Simulation summary

According to DFT (PBEsol), tetragonal CuHfSi2 (space group P4/nmm, #129) (+2.4% biaxial strain parallel to (001)) has a theoretical band gap of 0.00 eV. At the r2SCAN-L level, monoclinic Ag2InYSr2Se6 (space group Cm, #8) shows a theoretical smallest direct gap of 0.747 eV. According to HSE06+D3, trigonal InSiTe3 (space group P-31m, #162) (uniaxial strain ∥ [1-100]: -0.8%) has a theoretical band gap of 1.02 eV. According to DFT (PBEsol), orthorhombic Zr2Si3C5 (space group Imm2, #44) has a formation energy of -0.14 eV per atom.